Simulation summary

Crystal	Symmetry	Functional	Result	expt.
Hf2N2S	Immm, no. 71	HSE06+D3	E_form -1.88 eV atom⁻¹	-
spinel ZnCr2O4	-	r²SCAN	crystal density 5.38 g/cm3; energy relative to competing phases -57 meV atom⁻¹; cohesive energy 5.09 eV atom⁻¹	density = 5290 kg/m³
ScTa3O9	P21/m, no. 11	Boltzmann equation in r²SCAN	off-diagonal share of the lattice thermal conductivity at 300 K from r2SCAN Boltzmann transport 20.69 %; ratio of maximum to minimum directional lattice thermal conductivity at 300 K from the Boltzmann transport equation with the r2SCAN functional 2.14; lowest directional κ_L at 300 K (r2SCAN) 2.38 W/(m·K); mean relative spectral width of the phonon modes at 300 K from Boltzmann transport theory at the r²SCAN level 3.84 %; average κ_L at 300 K (BTE, r2SCAN) 3.47 W/(m·K)	-
ordered In0.5Al0.5Sb	I-42d, no. 122	r²SCAN's bands fitted to HSE06's (with spin-orbit coupling)	bandgap of the input band structure (HSE06 with SOC) 1.08 eV	-